According to PBEsol ΔSCF on r2SCAN geometries, the complex formed by Hf incorporated on the Zr sublattice and F in an interstitial position in monoclinic zirconium(IV) oxide (space group P2_1/c) (charge -1, atom: Hf with 7 O at 2.05 to 2.26 Å, part of the defect) (remark: such values missed their lab check, which had only other elements; the frozen core may make Hf's shifts 10 to 20% too large) has a core-level Hf 4f binding-energy shift (relative to Hf on Zr's site at charge 0) of -0.18 eV. According to transition-state theory on r2SCAN+rVV10, the reaction Si-O + HBr → Si-Br + H-O of one molecule with one Si-O bond in La2Si2O7 (amorphous) (single 1.66 Å bond picked for low TS energy, attacked Si 4-fold coordinated by O, leaving O 2-fold coordinated by Si, bond angle at that O 123°) (remark: not checked against measurements; a learned potential made the glass; other bonds change too; the highest of 2 saddles; the molecule is no longer intact at the start; rough, as the saddle's unstable mode wasn't resolved; no tunnelling or back reaction) has a log10 of the prefactor in s⁻¹ (including the zero-point term, 25 °C) of 12.2, a log10 of the prefactor in s⁻¹ (including the zero-point term, 400 °C) of 12.7 and a log10 of the prefactor in s⁻¹ (including the zero-point term, 900 °C) of 12.8. At the HSE06 ΔSCF on r2SCAN+rVV10 geometries level, a Si atom (in C8H21N2Si; bonded to H and 2 N, and to Si of the surface) of reacted SiH2(NHtBu)2 (split into C8H21N2Si (on Si) and H (on Si)) on adsorbate-free Si(100) with buckled Si-Si dimers in a p(2×2) arrangement (adsorbed at a surface density of 0.42 × 10¹⁴ per cm²) (remark: not checked against measurements; other products may be lower) shows a core-level Si 2p3/2 binding-energy shift (relative to Si bonded to 2 H and 2 N in gaseous SiH2(NHtBu)2) of -0.05 eV. At the HISS + transition-state theory with a kT/h prefactor level, vacant O site near the junction of GeO2 with the (001) surface of Ge (2.1 Å into the amorphous GeO2 from interface 1, total charge 0, reaction: Ge-Ge + H2O → Ge-OH + H-Ge) (remark: one path at one site in one model; r2SCAN's zero-point terms may not suit the hybrids; not checked against measurements) shows a log10 of the zero-point-corrected forward rate per second (at 125 °C) of -10.4, a log10 of the zero-point-corrected forward rate per second (at 400 °C) of -0.6, a log10 of the zero-point-corrected reverse rate per second (at 125 °C) of -0.8 and a log10 of the zero-point-corrected reverse rate per second (at 400 °C) of 5.1. At the r2SCAN+rVV10 level, the V(001)/P4mm-PbZr0.5Ti0.5O3(001)/V(001) junction in short circuit (16 cation planes thick, ending in (Zr,Ti)O2 below and PbO above, ordered alloy, bcc V strained to fit the film, single domain, polarized away from the top interface, planes counted from the interface that the polarization points away from) (remark: not checked against measurements; the electrode is strained by up to 5.3%; an interface reacted) shows a density of states at the Fermi level in cation plane 13 of 0.0047 per eV per cation, a density of states at the Fermi level in cation plane 14 of 0.15 per eV per cation, a density of states at the Fermi level in cation plane 15 of 0.013 per eV per cation and a density of states at the Fermi level in cation plane 16 of 0.37 per eV per cation. At the DFT (r2SCAN) level, an In atom (bonded to 5 O; 3.82 Å from the defect) at interstitial H (charge -1; as H on metal; nearest metals Ga at 1.6 Å, In at 2.1 Å, Zn at 2.9 Å, Zn at 3.4 Å and Zn at 3.4 Å) in non-crystalline In–Ga–Zn oxide with [In]:[Ga]:[Zn] = 1:2:1 (remark: not checked against measurements; a learned potential made the glass; usually not the lowest form at this charge; includes a lasting rearrangement of the glass; without the cell's charged background, about 0.2 eV higher per unit of positive charge; with the core hole its sign may differ) shows an initial-state In 1s binding-energy shift (relative to its element's mean in the defect-free film) of 0.39 eV and an initial-state In 1s binding-energy shift (relative to the same atom without the defect) of -0.20 eV. According to HSE06 ΔSCF on r2SCAN+rVV10 geometries, a C atom (bonded to 3 H and N; one of 8 alike) of intact adsorbed Zr(NMe2)4 on bare Ge(100), with buckled dimers (p(2×2)) (coverage 0.78 per nm²) (remark: its lab check passed, but had no case like this) has a core-level C 1s binding energy (from the vacuum level of the adsorbate-free surface, calibrated to one measured line) of 290.48 eV. At the TASK level, a Ga dangling bond (backed by three N) with added CH3 near the interface of Si3N4 on the polar faces of GaN (0.6 Å into the GaN from interface 1, the Ga face, (0001), of GaN against Si3N4) (remark: one site in one model; shallow levels aren't counted; a lower structure may be missing; the carrier is trapped on other atoms nearby; its depth differs with its charge) shows a stable charge with the Fermi level at the VBM of GaN of 1 e and a stable charge with the Fermi level at the CBM of GaN of 0.00 e. At the DFT (r2SCAN) level, Si at an Hf site in a-Hf41Si11N48 (site average) (remark: not checked against measurements; a learned potential made the glass) shows a substitution energy (against bulk Si and bulk Hf) of 2.76 eV. According to PBE0-D3(BJ)/SMD//B3LYP-D4, the aqueous cleavage of the Si-N bond of Si(NH2)2F-N(SiH3)2 (a cluster model of silicon nitride) by HO2⁻ (keeping its O-O bond) (3 further explicit waters, etchant at 1 mol/L, associative path) (remark: this method missed its lab check) has a Gibbs energy of the third intermediate relative to the separated reactants (adduct, 25 °C) of -29.9 kJ/mol, a Gibbs energy of the fourth transition state relative to the separated reactants (H transfer, 25 °C) of -10.8 kJ/mol, a Gibbs energy of the fourth intermediate relative to the separated reactants (adduct, 25 °C) of -7.1 kJ/mol, a Gibbs energy of the fifth transition state relative to the separated reactants (Si-N breaks and H transfer, 25 °C) of 43.9 kJ/mol and a Gibbs energy of the product complex relative to the separated reactants (25 °C) of -25.8 kJ/mol. According to DFT (PBEsol), the band of the antisymmetric N-H stretch of weakly hydrogen-bonded NH2 bonded to Hf and Si (the higher in wavenumber of 2 such; one mode per cell) at the reacting site after the step N-H* + N-HfCl3* → (N)2HfCl2* + HCl (earlier: HfCl4 binds at N-H and loses Cl as HCl) on β-Si3N4(0001) with 6.0 NH2 and 6.0 NH per nm² (1.5 nm² cell) (remark: such values missed their lab check in r2SCAN+rVV10; another conformer than in r2SCAN+rVV10; the product may have lower forms) has a harmonic wavenumber of 3438 cm-1. At the DFT (PBEsol) level, Cu substituting for Ir at the coincidence interface of IrAl(110) with O-terminated α-quartz SiO2(0001) (one solute atom per 1.27 nm², matched at 10:6 surface cells, rotated by 0°, SiO2 strained by 1.4% and -0.6%) (remark: the same calculation in r2SCAN missed its lab check; an idealized interface, with no sites tried inside the SiO2; the partner has distorted; the conductor would break within itself first; the fracture surfaces are metastable; the bare oxygen-rich face may have a lower form) shows a Rice-Wang change in the work of separation per solute atom (negative if embrittling) (solute on the IrAl fracture surface) of 0.17 eV. At the optB88-vdW//rev-vdW-DF2 level, the reaction Ni(tmeda)Cl2* + SiCl3* → Ni(tmeda)Cl* + SiCl4* on Ni/Si-terminated NiSi(010) (axes b < a < c) (tmeda: tetramethylethylenediamine) (remark: this method puts whole depositions too far uphill) shows a reaction energy (each species adsorbed separately) of 0.50 eV. According to DFT (PBEsol), TiSi2 (space group Cmcm) (C49 structure, axes a < c < b, in shear on (001) along [100], other stresses relaxed) has a true shear stress (at 1.4% shear strain) of 2.08 GPa, a true shear stress (at 3.5% shear strain) of 5.14 GPa, a true shear stress (at 7% shear strain) of 9.94 GPa, a true shear stress (at 10.5% shear strain) of 14.1 GPa and a true shear stress (at 14% shear strain) of 17.3 GPa. At the r2SCAN+rVV10 level, an orthorhombic (Pca2_1) Hf0.5Zr0.5O2(111) ferroelectric capacitor with Ru(0001) electrodes at zero bias (6 cation planes thick, ordered alloy, hcp Ru strained to fit the film, abrupt single-domain model, polarization counted from cubic fluorite, with W in place of the metal of the electrode's first plane at its top interface, polarized toward the top interface, at the interface that the polarization points toward) (remark: not checked against measurements; the film became distorted at an interface) shows an areal density of contacts from the film's Hf to the electrode's W of 17.7 per nm², a shortest length of contacts from the film's Hf to the electrode's W of 2.91 Å and a mean length of contacts from the film's Hf to the electrode's W of 3.30 Å. According to PBEsol on r2SCAN geometries, Rh migration by the vacancy mechanism in Os (space group P63/mmc) (on Os's site, paired with a vacancy of Os) (remark: not checked against measurements) has a migration barrier (within the (001) plane) of 3.25 eV, a upper bound on the migration barrier (in all three dimensions) of 3.42 eV, a top of the highest hop in which the guest moves (above the lowest guest-vacancy pair) of 2.73 eV and a solute-vacancy binding energy (positive if they attract) of 0.18 eV. At the HISS level, an N vacancy with added H near the interface of pseudomorphic Al0.25Ga0.75N on GaN(0001) (1.0 Å into the Al0.25Ga0.75N from interface 1, the Ga face, (0001), of GaN against Al0.25Ga0.75N) (remark: one site in one model; the passivant doesn't stay bonded at the defect; not checked against measurements) shows a binding energy (positive if bound) relative to a free H atom (charge +2 before and after) of 3.43 eV and a binding energy (positive if bound) relative to a free H atom (Fermi level at mid-gap of GaN) of 2.28 eV. According to DFT (r2SCAN), an In atom (bonded to 5 O at 2.06 to 2.23 Å) in non-crystalline In–Ga–Zn oxide with [In]:[Ga]:[Zn] = 2:1:2 (undefected host, quenched structure no. 6) (remark: such values missed their lab check, which had only other elements; a learned potential made the glass) has a quadrupole coupling C_Q of ¹¹⁵In of -253 MHz and a field-gradient asymmetry η of 0.51. At the RPBE//r2SCAN+rVV10 level, the reaction O-SiMe3* + WF6 → O-WF5* + SiMe3F (inhibitor's displacement; following O-H* + SiMe3(NMe2) → O-SiMe3* + HNMe2; the grafted Si is bonded to one O of the surface) on hydroxylated α-Al2O3(0001), with 15.3 bridging OH per nm² (1.37 nm² cell) (remark: not checked against measurements) shows an adsorption energy before reaction (negative if bound) of 0.18 eV and a reaction energy (from the separated reactants to the separated products, at the best site found) of -1.30 eV. At the DFT (r2SCAN) level, an In atom (bonded to 6 O; 2.76 Å from the defect) at an O vacancy (charge +2; the missing O was bonded to 1 In, 2 Ga and 1 Zn; nearest metals Zn at 2.4 Å, Ga at 2.5 Å, In at 2.8 Å, Ga at 2.9 Å and Ga at 3.5 Å) in non-crystalline In–Ga–Zn oxide with [In]:[Ga]:[Zn] = 3:2:1 (remark: such values missed their lab check, which had only other elements; a learned potential made the glass) shows a quadrupole coupling C_Q of ¹¹⁵In of 269 MHz and a field-gradient asymmetry η of 0.89. According to r2SCAN with HSE06 band edges, interstitial B in InAl3As4 (space group P-43m) (an ordered alloy, with the pure elements as reservoirs) (remark: a lower state may be missing; not checked against measurements) has a formation energy with Fermi level in mid gap of 3.76 eV and a most stable charge with Fermi level in mid gap of 1 e. At the rev-vdW-DF2 level, HCOO on N(CH3)2-precovered Mo(110) (4.5 N(CH3)2/nm²) (surface cell area 1.12 nm²) (remark: this method missed its lab check on clean surfaces; the layer rearranges into a higher form than its reference, and a lower one may exist; an adsorbed state may be short-lived) shows a formation energy (against H2O(g), CH4(g) and H2(g)) of 0.54 eV and a change in adsorption energy from the clean surface (positive if weaker) of 0.70 eV. According to RPBE//rev-vdW-DF2, the reaction Ir(C2H4)2(acac)* → Ir(C2H4)(acac)* + C2H4* on Ir(111) precovered with 7.4 O per nm² (1.61 nm² cell, acac: acetylacetonate) (remark: the clean surface's value is doubtful; it binds differently on the clean surface) has an energy of the transition state less that on the clean surface, both relative to the gas of 1.56 eV. According to r2SCAN+rVV10//rev-vdW-DF2, CH3O on Rh(111) in the presence of preadsorbed acac (1.3 ligands/nm²) (1.57 nm² cell, acac: acetylacetonate) (remark: the same calculation in rev-vdW-DF2 missed its lab check on clean surfaces; the slab's lower magnetic state isn't used; the clean surface's cell may differ in width) has a change in adsorption energy from the clean surface (positive if weaker) of -0.02 eV.